Simulation summary

| crystal | system | theory | remark | intensity-weighted mean harmonic frequency [cm⁻¹] |
|---|---|---|---|---|
| low-cristobalite SiO2(101) (single-silanol coverage: 4.9 nm⁻²) | band of the skeletal bend at CH bonded to two C and Hf (mixed with the skeletal bend at C bonded to three C and Hf; Hf-C stretch of C bonded to three C and Hf; the 3rd highest in wavenumber of 3 such; 2 modes per cell) at the reacting site after the step O-H* + Hf(MeCp)2Me(OMe) → O-Hf(MeCp)2Me* + MeOH, simulation cell of 1.6 nm² | PBEsol | such values missed their lab check in r2SCAN+rVV10; the product may have lower forms | 353 |